At the PBE+D3(BJ) level, an ultrathin sheet of AgSiF6 (space group P-1, No. 2) (2L) shows an energy of cleavage of 0.39 J/m2.
At the r²SCAN level, a 2D sheet of trigonal HfSeTe (space group P3m1, #156) (layer count 3) shows a near-Fermi-level density of states (DOS, window half-width ≈ 0.2 eV) of 0.138 states/eV per atom.
According to GGA-PBE, a (100)-oriented surface of orthorhombic intermetallic Fe<sub>2</sub>CoNi (space group Imm2, #44) (d<sub>slab</sub> = 6.2 Å) has a net magnetization of 2.00 Bohr magnetons per atom.
At the revPBE level, a (010)-oriented surface of monoclinic ordered PbSe<sub>0.4</sub>Te<sub>0.6</sub> (space group C2/m, #12) (d<sub>slab</sub> = 9.5 Å) shows an electron affinity (EA) of 3.49 eV.
At the r²SCAN+D3(BJ) level, Sb substituting for Ge in orthorhombic ordered Ge<sub>0.25</sub>Si<sub>0.75</sub>O<sub>2</sub> (space group Immm, #71) (site fraction 1/4) shows a M<sub>tot</sub> per cell of 0.994 μ_B and a largest on-site spin moment of 0.331 μ_B.
According to r²SCAN, a (110)-oriented surface of tetragonal Hf<sub>2</sub>CN (space group P4/mmm, #123) (d<sub>slab</sub> = 9.2 Å) (remark: doubtful: it includes the strain energy of another functional's geometry) has a surface energy per unit area of 1.71 J/m2.
At the DFT-LDA level, the (010) surface of TaNbCN (space group Cm) (4.5 Å film) (remark: doubtful: it includes the strain energy of another functional's geometry) shows a surface energy per unit area of 3.36 J/m2.
According to r²SCAN, NbW3Se8 (space group Pm) (remark: doubtful: it includes the strain energy of another functional's geometry) has a formation energy from the elements of -0.59 eV/atom.
According to optB88-vdW, a (110)-oriented surface of monoclinic IrTe<sub>2</sub> (iridium telluride) (space group C2/m, #12) (d<sub>slab</sub> = 9.3 Å) has a near-Fermi-level density of states (DOS, window half-width ≈ 0.2 eV) of 0.569 states/eV per atom.
According to r²SCAN+D3(BJ), a 2D sheet of hexagonal ordered In<sub>0.5</sub>Ga<sub>0.5</sub>Se (space group P6<sub>3</sub>mc, #186) (layer count 3) (remark: doubtful) has an ionization energy of 6.00 eV.
At the EAM (force field) level, tetragonal intermetallic CoNi<sub>2</sub>Cu<sub>2</sub> (space group I4/mmm, #139) shows an isotropic shear modulus μ (Hill approximation) of 68.22 GPa, an isotropic Young's modulus in the Voigt–Reuss–Hill (VRH) scheme of 176.5 GPa, an elastic tensor component C<sub>11</sub> of 263.0 GPa, an elastic tensor component C<sub>12</sub> of 55.12 GPa, an elastic tensor component C<sub>13</sub> of 115.8 GPa and an elastic tensor component C<sub>33</sub> of 183.4 GPa.
According to RPBE, a (100)-oriented surface of tetragonal W<sub>4</sub>BO (space group I-4m2, #119) (d<sub>slab</sub> = 6.5 Å) has a near-Fermi-level density of states (DOS, window half-width ≈ 0.2 eV) of 0.454 states/eV per atom.
At the GGA-PBE level, neutral interstitial Zn in tetragonal ordered Zn<sub>2</sub>Ge<sub>0.5</sub>Si<sub>0.5</sub>O<sub>4</sub> (space group I-4, #82) (periodic cell with 28 atoms) shows a calculated largest spacing between adjacent energy levels near the Fermi level of 2.403 eV and a calculated energy of the lowest unoccupied state relative to the highest occupied state of 2.403 eV.
According to PET-OMAD-S (machine-learned potential), cubic ordered Sc<sub>0.25</sub>In<sub>0.75</sub>N (space group Pm-3m, #221) has a mean atomic volume of 12.3 Å^3/atom.
According to SevenNet-0 (machine-learned potential), tetragonal TiMoC (titanium molybdenum carbide) (space group I-4m2, #119) has an isotropic shear modulus μ (Hill approximation) of 97.26 GPa, an isotropic Young's modulus in the Voigt–Reuss–Hill (VRH) scheme of 250.8 GPa, an elastic tensor component C<sub>11</sub> of 455.2 GPa, an elastic tensor component C<sub>12</sub> of 102.2 GPa, an elastic tensor component C<sub>13</sub> of 108.0 GPa and an elastic tensor component C<sub>33</sub> of 280.2 GPa.
At the PET-OMat-S (machine-learned potential) level, LiSbSeS (space group Cc) (remark: doubtful: the cell and its end members may not have kept one structure) shows a mixing energy relative to LiSbS<sub>2</sub> and LiSbSe<sub>2</sub> in the C2/c structure of -1.380 meV/atom.
At the PET-OMat-S (machine-learned potential) level, B substituting for Ge in rhombohedral GeSb<sub>2</sub>S<sub>4</sub> (space group R3m, #160) (site fraction 1/4) (remark: doubtful: it includes the strain energy of another functional's geometry) shows a substitutional energy of -0.01 eV.
At the PBE+D3(BJ) level, a 2D sheet of CdI2-type HfSe<sub>2</sub> (layer count 3) shows an energy of cleavage of 0.47 J/m2.
At the r²SCAN+rVV10 level, a (100)-oriented surface of orthorhombic Ni<sub>2</sub>PI (space group Pmn2<sub>1</sub>, #31) (d<sub>slab</sub> = 7.0 Å) shows a work function of 4.54 eV.
According to GGA-PBEsol, hcp Ni (space group P63/mmc) has a near-Fermi-level density of states (DOS, window half-width ≈ 0.2 eV) of 1.965 states/eV per atom, a near-E<sub>F</sub> spin polarization of -82.56 % and a largest on-site spin moment of 0.652 μ_B. In the lab, Ni (fcc, Fm-3m) shows an ordered moment of 0.6 μB (for Ni, 0 K, neutron diffraction).
According to r²SCAN, O substituting for C (site 1 of 2) in hexagonal Ti<sub>6</sub>AlSiC<sub>4</sub> (space group P-6m2, #187) (site fraction 1/16) has a substitutional energy of -3.65 eV.
According to PET-OMAD-S (machine-learned potential), orthorhombic intermetallic SrAgAu<sub>4</sub> (space group Cmmm, #65) has a transverse elastic wave velocity in the polycrystal of 1.571 km/s and a θ<sub>D</sub> from the mean sound velocity of 191.8 K.
At the GGA-PBE level, the (100) surface of GaAl4As5 (space group Imm2) (6.1 Å film) shows an ionization energy of 5.29 eV.
At the mBJ level, Sn substituting for In (site 2 of 2) in trigonal In<sub>5</sub>BN<sub>6</sub> (space group P31m, #157) (site fraction 1/15) shows a calculated largest spacing between adjacent energy levels near the Fermi level of 0.924 eV and a calculated energy of the lowest unoccupied state relative to the highest occupied state of 0.000 eV.